Calculated properties

LaPd₂Ge₂ (No. 139) (on the lattice of LaNi2Ge2) was studied in PBEsol, where its resistivity times mean free path, ρλ (along c) equals 7.968 10⁻¹⁶ Ω m².
Within PBE, Ni₃AuIn₂ (No. 164) is found to have a resistivity times mean free path, ρλ (along c) of 11.24 10⁻¹⁶ Ω m².
TaTiMoP₃ (No. 156) was studied in PBEsol, where its resistivity times mean free path, ρλ (along c) equals 21.77 10⁻¹⁶ Ω m².
CuAl2-type In₂Cu was studied in PBEsol, where its resistivity times mean free path, ρλ (along c) equals 7.900 10⁻¹⁶ Ω m².
TaVMoP₃ (No. 174) was studied in PBEsol, where its resistivity times mean free path, ρλ (along c) equals 15.29 10⁻¹⁶ Ω m².
Pd₂Te₂SeS (No. 156) was studied in PBE+D3(BJ), where its resistivity times mean free path, ρλ (along c) equals 16.59 10⁻¹⁶ Ω m².
Within PBEsol, PtNiCuAl₃ (No. 156) (on the lattice of CoNiCuAl3) is found to have a resistivity times mean free path, ρλ (along c) of 17.89 10⁻¹⁶ Ω m².
Within PBEsol, α-hafnium is found to have a resistivity times mean free path, ρλ (along c) of 11.24 10⁻¹⁶ Ω m².